Within PBEsol on HSE06 geometries, a complex of N substituting for O and F substituting for O in α-alumina (#167) (charge +1, spin 1/2, about C1 symmetry, nucleus: O with 4 Al at 1.87 to 1.97 Å, 2.65 Å from the atom with the most spin) is found to have a ¹⁷O A<sub>iso</sub> of -3.38 MHz, an anisotropic ¹⁷O hyperfine coupling constant b (A∥ = a + 2b) of -4.86 MHz, a quadrupolar coupling constant χ of oxygen-17 of 2.22 MHz and a Voronoi spin population of the atom of 0.028 electrons.
A complex of W substituting for Hf and Si substituting for Hf in monoclinic hafnium oxide (charge -1, spin 1/2, about C1 symmetry, nucleus: O with 1 Si at 1.68 Å and 2 Hf at 2.10 to 2.18 Å, 3.75 Å from the atom with the most spin) was studied in PBEsol on HSE06 geometries (remark: may be spin-contaminated), where its ¹⁷O A<sub>iso</sub> equals 39.1 MHz, its anisotropic ¹⁷O hyperfine coupling constant b (A∥ = a + 2b) equals 8.18 MHz, its quadrupolar coupling constant χ of oxygen-17 equals -2.66 MHz and its Voronoi spin population of the atom equals -0.047 electrons.
Vanadium substituting for Zr in m-zirconia (charge -2, spin 3/2, about C1 symmetry, nucleus: O with 3 Zr at 2.10 to 2.23 Å and 1 V at 2.26 Å, 2.26 Å from the atom with the most spin) was studied in r2SCAN on HSE06 geometries (remark: in a test radical the isotropic part was over 25% off the all-electron value), where its ¹⁷O A<sub>iso</sub> equals -2.99 MHz and its anisotropic ¹⁷O hyperfine coupling constant b (A∥ = a + 2b) equals 0.59 MHz.